RuPt14Pd (P4/mmm) was studied in HSE06, where its density of states within about 0.4 eV of the Fermi level equals 1.106 states/eV per atom.
Cu3SbTe4 (I-42m) was studied in PBEsol, where its density of states within about 0.4 eV of the Fermi level equals 0.402 states/eV per atom.